Simulation summary

Task: estimate the RPA@r2SCAN result for Ba2GaNbO6 (Fm-3m).
Answer: formation energy -2.94 eV per atom